{"formula": "TiNbCo10", "sg": "C2/m, No. 12", "xc": "r2SCAN", "remark": "doubtful", "electronic DOS in a window of about ±0.4 eV centered on the Fermi energy [states/eV per atom]": 0.726, "spin polarisation near the Fermi level [%]": -53.78, "max. Γ phonon freq. (computed cell) [1/cm]": 296.1, "maximum local spin moment [Bohr magnetons]": 1.784, "energy relative to the composition-weighted average of TiCo5 and NbCo5 in their Cmmm forms [meV/atom]": 0.023}
{"formula": "HfW2TiO8", "sg": "Imm2", "xc": "TASK", "electronic DOS in a window of about ±0.4 eV centered on the Fermi energy [states/eV per atom]": 0.313}